Computed values

According to r²SCAN, CuPSe [Pnma] has a cell volume per atom of 19.3 Å3/atom.
At the r2SCAN+rVV10 level, Rb₂CeAcS₄ [#10] shows a cell volume per atom of 31.1 Å3/atom.
At the r²SCAN level, Bi₇Ti₄TaO₂₁ [#5] shows a cell volume per atom of 13.1 Å3/atom.
At the r²SCAN level, KLiS₂O₇ [#2] shows a cell volume per atom of 13.0 Å3/atom.
According to r²SCAN, PdPtB [#10] has a cell volume per atom of 12.9 Å3/atom.
At the r²SCAN level, Sc2IrGa3 [Fmmm] shows a cell volume per atom of 17.2 Å3/atom.
At the r2SCAN+U level, BaW2O6 [C2/m] shows a cell volume per atom of 15.7 Å3/atom.
According to r2SCAN+U, K₂CoNpO₆ [#139] has a cell volume per atom of 14.4 Å3/atom.